First-principles data

At the rev-vdW-DF2 level, Cl_Se + V_Se (same atomic plane) in a free-standing 2H-WSe2 ML shows a most stable charge state for E_F at midgap of 0.00 e.
According to rev-vdW-DF2, chromium atom replacing molybdenum next to a missing sulfur atom in a free-standing 2H-MoS2 monolayer has a most stable charge state for E_F at midgap of 0.00 e.